Formula; Symmetry; System; Theory; Remark; EA [eV]; measured
trigonal Al₂NP; P3m1; (112̄0)-oriented surface, t_film = 10.5 Å; DFT-PBE; -; 4.06; -
rutile-type CaBr₂; -; (001)-oriented surface, t_film = 6.6 Å; DFT-PBE; -; 2.23; -
GaAlNAs; P3m1; (11-20) surface, 8.8 Å film; DFT-r2SCAN; -; 3.95; -
CuPt-ordered InAs₀.₅Sb₀.₅; -; (112̄0)-oriented surface, t_film = 4.5 Å; DFT-r2SCAN; -; 3.59; -
tetragonal ordered Ge₀.₅Si₀.₅O₂; P4̄2₁m; (100)-oriented surface, t_film = 8.6 Å; PBEsol+D3; -; 5.43; -
alpha-GeTe; -; (112̄0)-oriented surface, t_film = 16.9 Å; RPBE; -; 3.97; GeTe (R3m): electron affinity = 4.2 eV (2e+20 carriers per cm³, from Al-Al2O3-GeTe junction, tunnelling)
ordered Mg₀.₈Zn₀.₂O; -; (100) thin film, approximately 13 Å thick, {211} in cubic notation, with calcium replacing the outermost magnesium; PBE+D3(BJ); -; 2.48; -
InGaSSe; Cm; sheet, 1 layer; r²SCAN+D3(BJ); -; 4.06; -
tetragonal GaIn₂As₃; I4̄m2; (100)-oriented surface, t_film = 8.4 Å; DFT-PBEsol; -; 4.05; -
Sc₂PCl₂I; -; isolated sheet; DFT-PBEsol; -; 3.77; -
rhombohedral Ag₂ReCl₆; R3̄; isolated sheet, 2 monolayers; rev-vdW-DF2; -; 5.68; -
rhombohedral ordered AlP₀.₅As₀.₅; R3m; (112̄0)-oriented surface, t_film = 5.9 Å; DFT-PBEsol; -; 5.20; -
HfZrTiSe6; R3; sheet, 1 layer; RPBE; -; 5.12; -
orthorhombic CdZn₂O₃; Cmc2₁; (100)-oriented surface, t_film = 10.2 Å; DFT-PBE; -; 5.36; -
MgO; -; (001) thin film, thickness ~10 Å, Ge replacing the outermost Mg atoms; optB86b-vdW; -; 3.37; -
orthorhombic SnSi₂CGe₂; Imm2; (100)-oriented surface, t_film = 3.8 Å; DFT-PBE; -; 4.07; -
SnSiO4; Cmmm; (010) surface, 16.1 Å film; HSE06@PBE; -; 5.06; -
tetragonal Li₃SbO₄; I4/mmm; (100)-oriented surface, t_film = 10.4 Å; DFT (LDA); -; 4.51; -
InGa2Se3; Cm; sheet, 2 layers; r²SCAN+D3(BJ); doubtful; 3.96; -
monoclinic CrPS₄; C2/m; isolated sheet, 2 monolayers; DFT-HSE06; -; 4.53; -
monoclinic Zn₂Na₂S₃; P2₁/c; (010)-oriented surface, t_film = 10.6 Å; DFT-PBE; -; 2.58; -
orthorhombic Sc₂InN₃; Immm; (010)-oriented surface, t_film = 6.8 Å; DFT (LDA); -; 3.38; -
rhombohedral MgSiN₂; R3̄m; (112̄0)-oriented surface, t_film = 8.5 Å; HSE06@PBE; -; 1.89; -
antifluorite Mg₂Si; -; (110)-oriented surface, t_film = 9.0 Å; DFT-PBE; -; 3.31; -